DFT results

Q: What does MACE-MPA-0 (machine-learned potential) give for Pb<sub>2</sub>BiNbO<sub>6</sub> [P4/mmm] (P = 2 GPa)?
A: The average volume per atom is 15 Å3/atom.

Q: What does PET-MAD-S 1.6 (machine-learned potential) give for Ag<sub>2</sub>CuSn [Pm] (-0.8% uniaxial deformation along [010])?
A: The average volume per atom is 17 Å3/atom.